Within rev-vdW-DF2 on r2SCAN+rVV10 geometries, single Si atom on free-standing h-BN (monolayer), divacancy (remark: r2SCAN+rVV10 missed the one such barrier measured; a trap on the path costs more to leave; only between two bound sites, not for getting free; leaving the opening costs more; partly strain, at r2SCAN+rVV10's lattice constant) is found to have a barrier to pass through the sheet from where it lands of 0.28 eV.
Within HSE06+rVV10 on r2SCAN+rVV10 geometries, one Ca atom on free-standing monolayer 1H-MoS₂ with O substituting both S atoms of one column (remark: not checked against measurements; assumes that the spin changes freely) is found to have a barrier to pass through the sheet from where it lands of 5.35 eV.
one H atom on free-standing monolayer 1H-MoS2 with one S vacancy in the upper face was studied in r2SCAN+rVV10 (remark: r2SCAN+rVV10 missed the one such barrier measured), where its barrier to pass through the sheet from where it lands (from above) equals 2.09 eV, its barrier to pass through the sheet from where it lands (from below) equals 0.80 eV, its energy relative to the free atom (at the transition state for passing through) equals -0.60 eV, its energy relative to ½ H2 (at the transition state for passing through) equals 1.73 eV and its energy relative to an adatom on the pristine sheet (at the transition state for passing through) equals 0.16 eV.
one In atom on free-standing pristine graphene, at 6% biaxial tension was studied in RPBE on r2SCAN+rVV10 geometries (remark: not checked against measurements), where its barrier to pass through the sheet from where it lands equals 9.41 eV.
a lone H atom on free-standing monolayer h-BN with a four-atom defect hole consisting of one N site and its three neighbouring sites was studied in r2SCAN+rVV10 (remark: r2SCAN+rVV10 missed the one such barrier measured; the atom falls into the opening, which then holds it; a hop in from further out wasn't calculated; leaving the opening costs more), where its barrier to pass through the sheet from where it lands equals 0.00 eV.
Within rev-vdW-DF2 on r2SCAN+rVV10 geometries, single Y atom on free-standing ML 1T-PtS₂ with a top-bottom S vacancy pair at the shortest possible separation (remark: not checked against measurements; the empty opening is metastable; a trap on the path costs more to leave; leaving the opening costs more) is found to have a barrier to pass through the sheet from where it lands of 1.35 eV.
Within HSE06+rVV10 on r2SCAN+rVV10 geometries, Fe adatom on free-standing graphene with a H-passivated six-atom pore (one ring missing), one H on each of the 6 rim atoms (remark: not checked against measurements; the top is a crossing of two electronic states; assumes that the spin changes freely) is found to have a barrier to pass through the sheet from where it lands of 1.14 eV.
single Cs atom on suspended single-layer GaSe with one V_Se in the top face was studied in RPBE on r2SCAN+rVV10 geometries (remark: not checked against measurements; may not be converged), where its barrier to pass through the sheet from where it lands (from above) equals 4.65 eV and its barrier to pass through the sheet from where it lands (from below) equals 4.59 eV.
a single Li adatom on free-standing pristine monolayer 1H-WSe₂ under 2% biaxial tensile strain was studied in RPBE on r2SCAN+rVV10 geometries (remark: not checked against measurements), where its barrier to pass through the sheet from where it lands equals 2.66 eV.
a lone Se atom on monolayer h-BN (free-standing) with an SW (5-7-7-5) defect (the defect, once relaxed, is different on its two sides, one of which is termed upper) was studied in rev-vdW-DF2 on r2SCAN+rVV10 geometries (remark: r2SCAN+rVV10 missed the one such barrier measured; bonds of the sheet break open; new bonds form within the sheet; a lower site may be missing; the atom heals the defect; the atom probably desorbs more easily than it passes; partly strain, at r2SCAN+rVV10's lattice constant), where its barrier to pass through the sheet from where it lands (from above) equals 3.61 eV and its barrier to pass through the sheet from where it lands (from below) equals 3.61 eV.
a single Cr atom on unsupported pristine single-layer graphene at 2% equibiaxial tensile strain was studied in r2SCAN+rVV10 (remark: not checked against measurements; assumes that the spin changes freely), where its barrier to pass through the sheet from where it lands equals 7.64 eV.
one rhenium atom on an unsupported 1H-phase WSe₂ monolayer with one selenium vacancy on the upper side was studied in RPBE on r2SCAN+rVV10 geometries (remark: not checked against measurements; from below, a trap on the path costs more to leave; assumes that the spin changes freely; leaving the opening costs more), where its barrier to pass through the sheet from where it lands (from above) equals 2.48 eV and its barrier to pass through the sheet from where it lands (from below) equals 0.96 eV.